Calculated properties

formula & symmetry & theory & result \\
\hline
tetragonal Au$_{2}$AgO$_{4}$ & I4$_{1}$/a, No. 88 & r2SCAN & elastic constant (C11) 185 GPa; elastic constant (C12) 79.1 GPa; elastic constant (C13) 67.4 GPa; elastic constant (C33) 187 GPa; elastic constant (C44) 36.7 GPa; elastic constant (C66) 38.3 GPa \\
orthorhombic ZnRhSr & Pnma, No. 62 & r2SCAN & colour CIELAB (L*) 78; colour CIELAB (a*) 0.00; colour CIELAB (b*) 0.00; colour CIELAB (C*) 0.00 \\
monoclinic Ga$_{4}$Ta$_{3}$Zr$_{2}$ & P2$_{1}$/c, No. 14 & r2SCAN & elastic constant (C46) 0.7 GPa \\
hexagonal Nb$_{3}$B$_{2}$S & P6$_{3}$/mmc, No. 194 & r2SCAN & electrons per atom (filled shells, Nb 4d) 4.1; band centre from the Fermi level (filled shells, Nb 4d) -3.68 eV; electrons per atom (filled shells, B 2p) 2.4; band centre from the Fermi level (filled shells, B 2p) -3.39 eV; electrons per atom (filled shells, S 3p) 4.4; band centre from the Fermi level (filled shells, S 3p) -5.81 eV \\
cubic AgTi$_{3}$ & Pm$\bar{3}$n, No. 223 & r2SCAN & unscreened plasma energy of free electrons 2.18 eV; least unscreened plasma energy over polarisations 2.11 eV; lowest plasmon 13.90 eV; plasmonic quality −ε1/ε2 at 633 nm 0.66; sunlight absorbed by an opaque piece 36 %; daylight through a 10 nm film 26 % \\
tetragonal Hf$_{4}$CN & I4$_{1}$md, No. 109 & r2SCAN & reflectance (450 nm) 37 %; reflectance (550 nm) 42 %; reflectance (633 nm) 45 %; reflectance (650 nm) 46 % \\
ThZr2F12 & C2/m & r2SCAN shifted to the HSE06 gap & refractive index at long wavelengths 1.56; electronic permittivity 2.44; refractive index at 589 nm 1.57; birefringence at long wavelengths 0.011; birefringence at 589 nm 0.011; Abbe number 78 \\
tetragonal MgBa$_{2}$S$_{2}$Br$_{2}$ & I4/mmm, No. 139 & r2SCAN+rVV10 & energy above hull 22 meV/atom; cohesive energy 4.46 eV/atom; density 4.29 g/cm³ \\